Computed values

Crystal & Space group & Method & Result & measured \\
\hline
LaMgPd & P6̄2m, #189 & DFT (r2SCAN) & ρ 6.21 g/cc; ΔE vs. competing phases -10 meV atom⁻¹; cohesive energy per atom 3.91 eV/atom; density of states at the Fermi energy 0.72 per eV per atom & - \\
cubic perovskite SrFeO₃ & Pm3̄m, #221 & DFT (r2SCAN) & ρ 5.66 g/cc; ΔE vs. competing phases -16 meV atom⁻¹; cohesive energy per atom 5.28 eV/atom; density of states at the Fermi energy 0.17 per eV per atom & density 5.488 g/cm³ (perovskite, from unit-cell volume) \\
ZrW₂O₈ & P2₁3, #198 & r2SCAN+rVV10 & ρ 5.03 g/cc; ΔE vs. competing phases 87 meV atom⁻¹; cohesive energy per atom 6.79 eV/atom & density 5.072 g/cm³ \\
Y3PdGe3 & C2/m & DFT (r2SCAN) & ρ 6.55 g/cc; ΔE vs. competing phases 2 meV atom⁻¹; cohesive energy per atom 5.02 eV/atom; density of states at the Fermi energy 0.42 per eV per atom & - \\
WBe3 & R-3m & DFT (r2SCAN) & ρ 9.13 g/cc; ΔE vs. competing phases 28 meV atom⁻¹; cohesive energy per atom 5.06 eV/atom; density of states at the Fermi energy 0.16 per eV per atom & - \\
RbCuSe₄ & P2₁2₁2₁, #19 & r2SCAN+rVV10 & ρ 4.85 g/cc; ΔE vs. competing phases -5 meV atom⁻¹; cohesive energy per atom 3.12 eV/atom & - \\
Y₂Te₂S & Fddd, #70 & r2SCAN+rVV10 & ρ 4.97 g/cc; ΔE vs. competing phases 25 meV atom⁻¹; cohesive energy per atom 5.26 eV/atom & - \\
Ca₄Cu₃Zn₂P₅ & P6₃/mmc, #194 & r2SCAN+rVV10 & ρ 4.12 g/cc; ΔE vs. competing phases 0 meV atom⁻¹; cohesive energy per atom 3.97 eV/atom & - \\
BaHf₄N₆ & Cmcm, #63 & DFT (r2SCAN) & ρ 10.42 g/cc; ΔE vs. competing phases 16 meV atom⁻¹; cohesive energy per atom 6.86 eV/atom & - \\
Sr₂AuSb & Fm3̄m, #225 & r2SCAN+rVV10 & ρ 6.82 g/cc; ΔE vs. competing phases 16 meV atom⁻¹; cohesive energy per atom 3.68 eV/atom & - \\
Hf₂Nb₂Rh & I4/mmm, #139 & DFT (r2SCAN) & ρ 11.76 g/cc; ΔE vs. competing phases -22 meV atom⁻¹; cohesive energy per atom 6.63 eV/atom; density of states at the Fermi energy 0.95 per eV per atom & - \\
MgGa₂SiAs₄ & I4̄2m, #121 & DFT (r2SCAN) & ρ 4.42 g/cc; ΔE vs. competing phases 14 meV atom⁻¹; cohesive energy per atom 3.37 eV/atom & - \\
Ni₂Ge₃O₈ & C2/m, #12 & r2SCAN+U & ρ 5.79 g/cc; ΔE vs. competing phases 78 meV atom⁻¹ & - \\
ScNi₂As₂ & P4/nmm, #129 & DFT (r2SCAN) & ρ 6.92 g/cc; ΔE vs. competing phases 122 meV atom⁻¹; cohesive energy per atom 4.48 eV/atom; density of states at the Fermi energy 0.57 per eV per atom & - \\
TiNbN₂ & P6₃/mmc, #194 & DFT (r2SCAN) & ρ 6.94 g/cc; cohesive energy per atom 6.77 eV/atom; density of states at the Fermi energy 0.599 per eV per atom & - \\
Mg₂GaPN₄ & Pc, #7 & r2SCAN+rVV10 & ρ 3.90 g/cc; ΔE vs. competing phases -3 meV atom⁻¹; cohesive energy per atom 4.73 eV/atom & - \\
Ba₂₄AgMo₇O₄₈ & P1̄, #2 & DFT (r2SCAN) & ρ 6.20 g/cc; ΔE vs. competing phases 22 meV atom⁻¹; cohesive energy per atom 5.52 eV/atom; density of states at the Fermi energy 0.24 per eV per atom & - \\
Sc5Bi4As & I4/mmm & r2SCAN+rVV10 & ρ 7.39 g/cc; cohesive energy per atom 4.40 eV/atom; density of states at the Fermi energy 0.16 per eV per atom & - \\
K₂Ni₁₂As₇ & P6̄, #174 & DFT (r2SCAN) & ρ 7.35 g/cc; ΔE vs. competing phases 94 meV atom⁻¹; cohesive energy per atom 3.96 eV/atom; density of states at the Fermi energy 0.61 per eV per atom & - \\
NdTa₃O₉ & P2₁/m, #11 & DFT (r2SCAN) & ρ 8.24 g/cc; ΔE vs. competing phases -5 meV atom⁻¹ & - \\
rock-salt ZrP & - & DFT (r2SCAN) & ρ 5.48 g/cc; ΔE vs. competing phases 44 meV atom⁻¹; cohesive energy per atom 6.05 eV/atom; density of states at the Fermi energy 0.45 per eV per atom & density 5.43 g/cm³ (α, X-ray) \\
Ba2NiUO6 & Fm-3m & r2SCAN+U & ρ 7.61 g/cc; ΔE vs. competing phases -7 meV atom⁻¹ & - \\
KCdB₃O₆ & C2/c, #15 & DFT (r2SCAN) & ρ 3.26 g/cc; ΔE vs. competing phases 15 meV atom⁻¹; cohesive energy per atom 5.76 eV/atom & - \\
TaH₂ & Fm3̄m, #225 & DFT (r2SCAN) & ρ 13.25 g/cc; ΔE vs. competing phases 46 meV atom⁻¹; cohesive energy per atom 4.30 eV/atom; density of states at the Fermi energy 0.34 per eV per atom & - \\